[r2SCAN+rVV10] tetragonal BaGa₂Se₄ (I422): highest phonon frequency = 290 cm-1, mean phonon frequency = 143 cm-1, Debye temperature of the mean phonon frequency = 274 K, widest phonon gap = 21 cm-1, zero point energy = 26.5 meV/atom, isochoric specific heat at 298 K = 0.280 J/(g K)
[r2SCAN] orthorhombic Sc₃GeSe₂ (Immm): plasma energy (a) = 3.8 eV, plasma energy (b) = 4.2 eV, plasma energy (c) = 3.8 eV
[r2SCAN+rVV10] hexagonal ordered In₀.₂₅Al₀.₇₅Te (P6₃mc), at 600 K: lattice thermal conductivity within one 100 nm grain (a) = 4.3 W/(m K), lattice thermal conductivity within one 100 nm grain (b) = 4.3 W/(m K), lattice thermal conductivity within one 100 nm grain (c) = 0.18 W/(m K)
[r2SCAN] K6CuSi2O8 (P-1): mean on site force constant (K) = 47 N/m, mean on site force constant (Cu) = 245 N/m, mean on site force constant (Si) = 710 N/m, mean on site force constant (O) = 240 N/m